Simulation summary

| compound | space group | system | functional | intraband plasma energy ħω_p [eV] |
|---|---|---|---|---|
| La6Sr21O26 | I4/mmm | - | r2SCAN, from the optical spectrum | 2.37 |
| BiNd2Te4 | Imma | - | r2SCAN+rVV10, from the optical spectrum | 4.29 |
| monoclinic MoO2 | P21/c | - | r2SCAN, from the optical spectrum | 2.44 |
| Ni2CaSrH6 | P4/mmm | - | r2SCAN, from the optical spectrum | 4.96 |
| Ti6ScMgN8 | Fm-3m | - | r2SCAN, from the optical spectrum | 5.78 |
| hexagonal NiTe | - | - | r2SCAN+rVV10, from the optical spectrum | 5.76 |
| Ni4AlSi3 | R3 | wavelength: 1240, thickness: 10 | r2SCAN, from the optical spectrum | 3.14 |
| Mn2Ta | Fd-3m | - | r2SCAN, from the optical spectrum | 2.51 |
| Ti5Ge2N8 | R-3m | - | r2SCAN, from the optical spectrum | 3.16 |
| BaCuSbH | P4/nmm | - | r2SCAN+rVV10, from the optical spectrum | 3.54 |
| BiSr2BaF4 | P4mm | - | r2SCAN, from the optical spectrum | 3.46 |
| Sc3S4 | I4/mmm | - | r2SCAN, from the optical spectrum | 3.65 |
| ScTe3 | Cmcm | - | r2SCAN+rVV10, from the optical spectrum | 6.04 |
| BeB4 | I4/m | - | r2SCAN, from the optical spectrum | 13.52 |
| CeTiN2 | Pnma | wavelength: 5000, thickness: 10 | r2SCAN, from the optical spectrum | 2.07 |
| ScBiS2 | C2/c | - | r2SCAN, from the optical spectrum | 4.18 |